DFT results

Formula; Symmetry; Case; Theory; Result
Ba3Sc2S6; I4/mmm; on the lattice of Ba3Lu2S6; r²SCAN; "mean distance to the nearest neighbour 2.682 Å; mean distance from the Sc site to its 5 nearest neighbours 2.545 Å"
Mg₂Pb₄S₃Se₃; C2/m; on the lattice of Pb4Cd2S3Se3; r²SCAN; "mean distance to the nearest neighbour 2.813 Å; mean distance from the Mg site to its 6 nearest neighbours 2.825 Å"
Hg₄S₅Zn; I-4m2; +1% uniaxial strain along [100], other dimensions held; r²SCAN; "mean distance to the nearest neighbour 2.510 Å; shortest distance from Hg to its first shell of neighbours 2.565 Å; longest distance from Hg to its first shell of neighbours 2.570 Å"
CuPd₂Ti; I4/mmm; on the lattice of HfPd2Cu; r²SCAN; "mean distance to the nearest neighbour 2.775 Å; mean distance from the Ti site to its 12 nearest neighbours 2.784 Å"
CuHg2InSe4; I-42m; on the lattice of CuHg2GaSe4; r²SCAN; "mean distance to the nearest neighbour 2.460 Å; mean distance from the In site to its 4 nearest neighbours 2.585 Å"
BeMg₃S₂SeTe; Cm; +1.6% uniaxial strain along [010], other dimensions held; r²SCAN; "mean distance to the nearest neighbour 2.357 Å; shortest distance from Te to its first shell of neighbours 2.508 Å; longest distance from Te to its first shell of neighbours 2.804 Å"
Mg₃Nb₂O₈; R-3m; on the lattice of Mg3V2O8; r²SCAN; "mean distance to the nearest neighbour 1.873 Å; mean distance from the Nb site to its 4 nearest neighbours 1.836 Å"
Sr4SbCl5; Immm; on the lattice of Ba4SbCl5; r²SCAN; "mean distance to the nearest neighbour 3.132 Å; mean distance from the Sr site to its first shell of neighbours 3.246 Å"
Cu₃Ti; P6₃/mmc; on the lattice of TiRh3; r²SCAN; "mean distance to the nearest neighbour 2.664 Å; mean distance from the Cu site to its 12 nearest neighbours 2.700 Å"
CoCu₅; Cmmm; on the lattice of PdCu5; r²SCAN; "mean distance to the nearest neighbour 2.562 Å; mean distance from the Co site to its 12 nearest neighbours 2.575 Å"
half-Heusler HfPtGe; F-43m; +3.6% uniaxial strain along [001], other dimensions held; r²SCAN; "mean distance to the nearest neighbour 2.690 Å; shortest distance from Pt to its first shell of neighbours 2.690 Å; longest distance from Pt to its first shell of neighbours 2.690 Å"
AsBaRb; F-43m; on the lattice of RbBaP; r²SCAN; "mean distance to the nearest neighbour 3.371 Å; mean distance from the As site to its 8 nearest neighbours 3.371 Å"